Computed values

ZnP in P-1 (at 300 K) was studied in r2SCAN meta-GGA, where its median group speed of heat-carrying modes in the direction of poorest heat conduction equals 1.5 km/s and its median lifetime of heat-carrying phonons along the direction of lowest thermal conductivity equals 13 ps.

pyrochlore Dy₂Tc₂O₇ was studied in r²SCAN and HSE06, where its highest polar LO phonon frequency equals 719 cm^-1.